r²SCAN+rVV10 predicts that Bi on Se's site in Ge4SeS3 (space group P-1) (an ordered alloy) (remark: this charge state isn't settled) has a bismuth Bader net charge at a total defect charge of +1 of 0.20 e.
r²SCAN+rVV10 gives a neutral Bi atom on P's site in clean GaP(110) (1.25 nm² cell) a Bader charge of Bi in the top atomic layer of -0.15 e, a Bi Bader charge, second atomic layer of -0.36 e, a Bader charge of Bi in the third atomic layer of -0.41 e, a QTAIM charge of the Bi atom in the fourth atomic layer of -0.39 e and a Bader atomic charge of Bi in layer 6 of -0.40 e.